First-principles data

N₄Sc₃Zr₂ [C2/m, monoclinic], (010) facet
functional: r2SCAN
work function φ: 2.59 eV

9R Li [R-3m], (10-14) surface
functional: r2SCAN
work function φ: 3.15 eV
lab value: Li (Im-3m): work function = 3 eV